Simulation summary

CdCu2SiTe2S2 in Fmm2 by DFT (r2SCAN) → elastic constant (C44) 32.2 GPa, elastic constant (C55) 33.3 GPa, elastic constant (C66) 15.6 GPa